Ca3PbSn2Te6 (space group C2/m); r2SCAN; hole mass (harmonic mean over directions) 0.079 m_e; energy of mixing from CaSnTe2 and CaPbTe2 in the P4/mmm structure 0.595 meV/atom
Cs2Rb2BeP2 (space group R-3m); r2SCAN+D4; hole mass (harmonic mean over directions) 1.527 m_e
ordered Ga0.5Al0.5BN2 (space group R3m); PBEsol; hole mass (harmonic mean over directions) 0.634 m_e; shear modulus (Hill average) 136.4 GPa; Young's modulus (Hill average) 346.7 GPa; elastic constant C11 417.2 GPa; elastic constant C12 174.4 GPa
O4ScTa (space group I4_1/a); r2SCAN; hole mass (harmonic mean over directions) 1.768 m_e
CuZn2AlS4 (space group I-4); TASK; hole mass (harmonic mean over directions) 0.941 m_e
Ca3SbBrCl2 (space group P4/mmm); MGGAC; hole mass (harmonic mean over directions) 0.459 m_e
AsInTeZn (space group R3m); PBEsol (remark: doubtful: the gap is so narrow that the bands may be inverted); hole mass (harmonic mean over directions) 0.286 m_e
RbNaZnO2 (space group I4mm); r2SCAN (remark: doubtful); hole mass (harmonic mean over directions) 2.177 m_e
BiLi2SbSe4 (space group P2/m); r2SCAN; hole mass (harmonic mean over directions) 0.814 m_e
Cu3Sc3Se8Si (space group P-4); WC (remark: doubtful); hole mass (harmonic mean over directions) 3.074 m_e
BrClH2Na4O2 (space group Pm); AM05 (remark: doubtful); hole mass (harmonic mean over directions) 1.202 m_e
AgAl2NaS2Te2 (space group C2); TASK (remark: doubtful); hole mass (harmonic mean over directions) 1.433 m_e
K2Na2O4Pb (space group C2/m); PBEsol (remark: doubtful); hole mass (harmonic mean over directions) 1.645 m_e
GePb2Te3 (space group P-3m1); optB88-vdW (remark: doubtful); hole mass (harmonic mean over directions) 0.125 m_e
Li2Se2SnTe2Zn (space group C2); r2SCAN (remark: doubtful); hole mass (harmonic mean over directions) 0.493 m_e
ordered Cs0.5Li0.5TaO3 (space group Pmm2); PBEsol (remark: doubtful); hole mass (harmonic mean over directions) 2.102 m_e; shear modulus (Hill average) 69.69 GPa; Young's modulus (Hill average) 174.5 GPa; Poisson's ratio (Hill average) 0.252; longitudinal speed of sound in a polycrystal 5.295 km/s; transverse speed of sound in a polycrystal 3.050 km/s
K2Ca2BiAs (space group P4mm); LDA (remark: doubtful); hole mass (harmonic mean over directions) 2.005 m_e
ordered AlP0.25As0.75 (space group Pmm2); r2SCAN (remark: doubtful); hole mass (harmonic mean over directions) 0.325 m_e
BaB2HfO6 (space group R-3); mBJ (remark: doubtful); hole mass (harmonic mean over directions) 3.550 m_e
As2H2O6Zr (space group P-3m1); rVV10; hole mass (harmonic mean over directions) 1.997 m_e
ordered In0.2Al0.8P0.8As0.2 (space group R3m); optB86b-vdW; hole mass (harmonic mean over directions) 0.342 m_e
N2SiZn (space group P3m1); r2SCAN; hole mass (harmonic mean over directions) 0.743 m_e
Cl5Na2Sc (space group P4/mmm); r2SCAN+D3(BJ)-ATM+SOC (remark: doubtful); hole mass (harmonic mean over directions) 1.372 m_e
SnGe2SiSe8 (space group P-4); r2SCAN; hole mass (harmonic mean over directions) 0.538 m_e; shear modulus (Hill average) 12.55 GPa; Young's modulus (Hill average) 30.94 GPa; elastic constant C11 35.60 GPa; elastic constant C12 0.34 GPa